Crystal	Case	Method	Remark	BE(C 1s) relative to E$_{vac}$ of the surface prior to adsorption (single-line experimental calibration) [eV]
fluorine-terminated m-HfO$_2$(001) with a bridging F density of 7.6 nm⁻²	C atom (in C5HF6O2; bonded to 3 F and C; C-F 1.33 to 1.34 Å, C-C 1.54 Å) of reacted hexafluoroacetylacetone (enol) (split into C5HF6O2 (on Hf) and H (on O)), surface coverage 0.95 nm⁻²	r2SCAN ΔSCF on r2SCAN+rVV10 geometries	its lab check passed, but had no case like this; one of several forms of this termination; the surface is metastable, as it has a lower form; other products may be lower	298.02